Calculated properties

Calculations on BaHfAsPO8 (space group Cm) (+0.8% isotropic strain within the (100) plane) with HSE06 hybrid DFT yield a maximum distance from P to its first-shell neighbors of 1.550 angstrom and a strain along the (100) plane normal of -0.646 %. With HSE06 hybrid DFT, we obtain for BaAu2P4 (space group Fddd) (at 4 GPa) a maximum distance from P to its first-shell neighbors of 2.347 angstrom and a relative volume change of -8.637 %.